Computed values

ferroelectric LiTaO3 (R3c), W_Li center
functional: r²SCAN with HSE06 band edges
remark: an unsure finite-size correction
ZPL for capture of a valence-band hole (initial charge state +4): 3.16 eV
relaxation energy E_rel (hole capture, initial charge +4): 1.13 eV
average phonon energy for hole capture in charge state +4: 75 meV
Huang–Rhys factor S (lower bound, hole capture, q = +4): 15.1
classical NMP hole-capture barrier (initial charge state +4): 0.91 eV
luminescence band width at 300 K for capture of a hole by the defect with charge +4: 0.72 eV

CuAu-I GaAlAs2, Ta_Ga center, an ordered alloy
functional: DD-RSH-CAM
ZPL position for electron capture by a center of charge +1: 1.21 eV
relaxation energy for electron capture in charge state +1: 0.13 eV
average phonon energy ⟨ħω⟩ for electron trapping at a defect of charge +1: 33 meV
lower-bound estimate of the Huang–Rhys parameter S for electron trapping in charge state +1: 4.0
classical barrier height Eb for radiationless electron capture at defect charge +1: 2.16 eV
PL peak position for radiative electron capture by the +1 charge state: 1.07 eV

ZnTe (F-43m), interstitial Ni
functional: HSE06
remark: a lower state may be missing; this method missed its lab check on levels
ZPL for capture of a valence-band hole (initial charge state 0): 1.19 eV
relaxation energy E_rel (hole capture, initial charge 0): 0.28 eV
average phonon energy for hole capture in charge state 0: 20 meV
Huang–Rhys factor S (lower bound, hole capture, q = 0): 14.0
classical NMP hole-capture barrier (initial charge state 0): 0.73 eV
peak photon energy emitted if hole capture by the 0 charge state is radiative: 0.91 eV

GeSi3 (P-4m2), interstitial P, an ordered alloy
functional: HSE06
remark: a lower state may be missing; a charge may not be stable; this method missed its lab check on levels
ZPL position for electron capture by a center of charge +1: 0.46 eV
relaxation energy for electron capture in charge state +1: 0.12 eV
average phonon energy ⟨ħω⟩ for electron trapping at a defect of charge +1: 28 meV
classical barrier height Eb for radiationless electron capture at defect charge +1: 0.23 eV
PL peak position for radiative electron capture by the +1 charge state: 0.34 eV
emission FWHM at 300 K for electron capture in charge state +1: 0.20 eV

alpha-Al2O3 (R-3c), vanadium-for-Al substitution
functional: r²SCAN with HSE06 band edges
remark: this method missed its lab check on levels
ZPL position for electron capture by a center of charge +1: 5.05 eV
relaxation energy for electron capture in charge state +1: 1.14 eV
average phonon energy ⟨ħω⟩ for electron trapping at a defect of charge +1: 95 meV
lower-bound estimate of the Huang–Rhys parameter S for electron trapping in charge state +1: 12.0
classical barrier height Eb for radiationless electron capture at defect charge +1: 3.36 eV
emission FWHM at 300 K for electron capture in charge state +1: 0.79 eV

rutile SnO2 (P4_2/mnm), Cu_Sn center
functional: r²SCAN with HSE06 band edges
remark: this method missed its lab check on levels
ZPL position for electron capture by a center of charge 0: 1.82 eV
relaxation energy for electron capture in charge state 0: 0.59 eV
average phonon energy ⟨ħω⟩ for electron trapping at a defect of charge 0: 70 meV
lower-bound estimate of the Huang–Rhys parameter S for electron trapping in charge state 0: 8.5
classical barrier height Eb for radiationless electron capture at defect charge 0: 0.64 eV
emission FWHM at 300 K for electron capture in charge state 0: 0.51 eV

cubic Sc2O3, Ti_Sc center, on the 8a site with 6 O neighbours at a mean 2.12 Å
functional: DD-RSH-CAM
remark: this method missed its lab check on levels
ZPL for capture of a valence-band hole (initial charge state 0): 4.26 eV
relaxation energy E_rel (hole capture, initial charge 0): 1.33 eV
average phonon energy for hole capture in charge state 0: 74 meV
Huang–Rhys factor S (lower bound, hole capture, q = 0): 18.0
classical NMP hole-capture barrier (initial charge state 0): 1.62 eV
peak photon energy emitted if hole capture by the 0 charge state is radiative: 2.93 eV

CaF2 (Fm-3m), Si_F center
functional: r²SCAN with HSE06 band edges
remark: an unsure finite-size correction
ZPL position for electron capture by a center of charge +5: 4.76 eV
relaxation energy for electron capture in charge state +5: 2.50 eV
average phonon energy ⟨ħω⟩ for electron trapping at a defect of charge +5: 12 meV
lower-bound estimate of the Huang–Rhys parameter S for electron trapping in charge state +5: 215.8
classical barrier height Eb for radiationless electron capture at defect charge +5: 0.51 eV
emission FWHM at 300 K for electron capture in charge state +5: 0.85 eV

w-AlN, Si_N center
functional: HSE06
remark: not checked against measurements
ZPL position for electron capture by a center of charge 0: 2.70 eV
relaxation energy for electron capture in charge state 0: 0.70 eV
average phonon energy ⟨ħω⟩ for electron trapping at a defect of charge 0: 79 meV
lower-bound estimate of the Huang–Rhys parameter S for electron trapping in charge state 0: 8.9
classical barrier height Eb for radiationless electron capture at defect charge 0: 1.43 eV
PL peak position for radiative electron capture by the 0 charge state: 2.00 eV

cubic CeO2, Al_i center
functional: r²SCAN with HSE06 band edges + a polaron self-interaction correction
remark: a lower state may be missing
ZPL for capture of a valence-band hole (initial charge state +2): 2.99 eV
relaxation energy E_rel (hole capture, initial charge +2): 0.61 eV
average phonon energy for hole capture in charge state +2: 64 meV
Huang–Rhys factor S (lower bound, hole capture, q = +2): 9.5
classical NMP hole-capture barrier (initial charge state +2): 2.33 eV
luminescence band width at 300 K for capture of a hole by the defect with charge +2: 0.51 eV

2H-MoSe2 (P63/mmc), Al on Mo's site
functional: r²SCAN+rVV10 with HSE06 band edges
remark: the carriers may be the host's own; this method missed its lab check on levels
ZPL position for electron capture by a center of charge 0: 0.89 eV
relaxation energy for electron capture in charge state 0: 0.06 eV
emission FWHM at 300 K for electron capture in charge state 0: 0.13 eV

zinc-blende AlAs (F-43m), B on As's site
functional: DD-RSH-CAM
ZPL position for electron capture by a center of charge -1: 1.32 eV
relaxation energy for electron capture in charge state -1: 0.31 eV
average phonon energy ⟨ħω⟩ for electron trapping at a defect of charge -1: 45 meV
lower-bound estimate of the Huang–Rhys parameter S for electron trapping in charge state -1: 6.9
classical barrier height Eb for radiationless electron capture at defect charge -1: 0.81 eV
PL peak position for radiative electron capture by the -1 charge state: 1.00 eV

4H-SiC, Au_Si center, on the 2b site with 4 C neighbours at a mean 1.89 Å
functional: HSE06
ZPL position for electron capture by a center of charge 0: 1.61 eV
relaxation energy for electron capture in charge state 0: 0.23 eV
average phonon energy ⟨ħω⟩ for electron trapping at a defect of charge 0: 85 meV
lower-bound estimate of the Huang–Rhys parameter S for electron trapping in charge state 0: 2.7
classical barrier height Eb for radiationless electron capture at defect charge 0: 2.11 eV
PL peak position for radiative electron capture by the 0 charge state: 1.38 eV

HfZrO4 (Cmmm), Ti on Zr's site
functional: r²SCAN with HSE06 band edges
remark: this method missed its lab check on levels
ZPL for capture of a valence-band hole (initial charge state -1): 3.85 eV
relaxation energy E_rel (hole capture, initial charge -1): 0.96 eV
average phonon energy for hole capture in charge state -1: 76 meV
Huang–Rhys factor S (lower bound, hole capture, q = -1): 12.7
classical NMP hole-capture barrier (initial charge state -1): 2.18 eV
luminescence band width at 300 K for capture of a hole by the defect with charge -1: 0.67 eV

YAl3N4 (Cm), interstitial Ni, an ordered alloy
functional: DD-RSH-CAM
remark: a lower state may be missing; this method missed its lab check on levels
ZPL for capture of a valence-band hole (initial charge state +1): 2.45 eV
relaxation energy E_rel (hole capture, initial charge +1): 1.06 eV
average phonon energy for hole capture in charge state +1: 57 meV
Huang–Rhys factor S (lower bound, hole capture, q = +1): 18.7
classical NMP hole-capture barrier (initial charge state +1): 0.45 eV
peak photon energy emitted if hole capture by the +1 charge state is radiative: 1.39 eV

zinc-blende ZnSe (F-43m), W_Zn center
functional: r²SCAN with HSE06 band edges
ZPL for capture of a valence-band hole (initial charge state +1): 1.26 eV
relaxation energy E_rel (hole capture, initial charge +1): 0.43 eV
average phonon energy for hole capture in charge state +1: 22 meV
Huang–Rhys factor S (lower bound, hole capture, q = +1): 19.8
classical NMP hole-capture barrier (initial charge state +1): 0.40 eV
luminescence band width at 300 K for capture of a hole by the defect with charge +1: 0.36 eV

anatase TiO2 (I41/amd), interstitial Ni
functional: r²SCAN with HSE06 band edges
remark: a lower state may be missing
ZPL position for electron capture by a center of charge +3: 1.91 eV
relaxation energy for electron capture in charge state +3: 0.73 eV
average phonon energy ⟨ħω⟩ for electron trapping at a defect of charge +3: 69 meV
lower-bound estimate of the Huang–Rhys parameter S for electron trapping in charge state +3: 10.6
classical barrier height Eb for radiationless electron capture at defect charge +3: 0.48 eV
emission FWHM at 300 K for electron capture in charge state +3: 0.56 eV

C (Fd-3m), P_C center
functional: HSE06
remark: this method missed its lab check on levels
ZPL for capture of a valence-band hole (initial charge state 0): 4.66 eV
relaxation energy E_rel (hole capture, initial charge 0): 0.09 eV
average phonon energy for hole capture in charge state 0: 107 meV
Huang–Rhys factor S (lower bound, hole capture, q = 0): 0.9
classical NMP hole-capture barrier (initial charge state 0): 55.60 eV
peak photon energy emitted if hole capture by the 0 charge state is radiative: 4.57 eV

β-Si3N4 (P6_3/m), S_N center, on the 2c site with 3 Si neighbours at a mean 1.73 Å
functional: r²SCAN with HSE06 band edges
remark: this method missed its lab check on levels
ZPL for capture of a valence-band hole (initial charge state -1): 3.77 eV
relaxation energy E_rel (hole capture, initial charge -1): 1.10 eV
average phonon energy for hole capture in charge state -1: 73 meV
Huang–Rhys factor S (lower bound, hole capture, q = -1): 15.1
classical NMP hole-capture barrier (initial charge state -1): 1.62 eV
luminescence band width at 300 K for capture of a hole by the defect with charge -1: 0.71 eV

YAG (Y3Al5O12), Mo_i center
functional: HSE06
remark: a lower state may be missing; this method missed its lab check on levels
ZPL position for electron capture by a center of charge +4: 3.66 eV
relaxation energy for electron capture in charge state +4: 1.16 eV
average phonon energy ⟨ħω⟩ for electron trapping at a defect of charge +4: 82 meV
lower-bound estimate of the Huang–Rhys parameter S for electron trapping in charge state +4: 14.1
classical barrier height Eb for radiationless electron capture at defect charge +4: 1.35 eV
PL peak position for radiative electron capture by the +4 charge state: 2.50 eV

bixbyite In2O3, vanadium-for-In substitution, on the 24d site with 6 O neighbours at a mean 2.19 Å
functional: DD-RSH-CAM
remark: this method missed its lab check on levels
ZPL for capture of a valence-band hole (initial charge state +1): 1.71 eV
relaxation energy E_rel (hole capture, initial charge +1): 1.26 eV
average phonon energy for hole capture in charge state +1: 67 meV
Huang–Rhys factor S (lower bound, hole capture, q = +1): 18.9
classical NMP hole-capture barrier (initial charge state +1): 0.04 eV

orthorhombic GeSe, Hf_Ge center
functional: r²SCAN+rVV10 with HSE06 band edges
ZPL for capture of a valence-band hole (initial charge state +1): 0.77 eV
relaxation energy E_rel (hole capture, initial charge +1): 0.17 eV
average phonon energy for hole capture in charge state +1: 24 meV
classical NMP hole-capture barrier (initial charge state +1): 0.53 eV
luminescence band width at 300 K for capture of a hole by the defect with charge +1: 0.23 eV

tungstenite (WS2) (P6_3/mmc), Mn_i center
functional: DD-RSH-CAM
remark: a lower state may be missing; this method missed its lab check on levels
ZPL for capture of a valence-band hole (initial charge state +1): 1.04 eV
relaxation energy E_rel (hole capture, initial charge +1): 0.01 eV
peak photon energy emitted if hole capture by the +1 charge state is radiative: 1.02 eV
luminescence band width at 300 K for capture of a hole by the defect with charge +1: 0.06 eV

α-AlF3, Ru_i center
functional: DD-RSH-CAM
remark: a lower state may be missing; the guest may have taken a host atom's site; this method missed its lab check on levels
ZPL position for electron capture by a center of charge +3: 9.34 eV
relaxation energy for electron capture in charge state +3: 1.87 eV
PL peak position for radiative electron capture by the +3 charge state: 7.48 eV
emission FWHM at 300 K for electron capture in charge state +3: 0.83 eV